Computed values

Task: estimate the r2SCAN-L result for orthorhombic KLaYMnO$_5$ (space group Imm2, no. 44) (remark: doubtful: it includes the strain energy of another functional's geometry).
Answer: ΔH$_{mix}$ relative to KY$_2$MnO$_5$ (Immm) and KLa$_2$MnO$_5$ (Immm) 11.48 meV atom⁻¹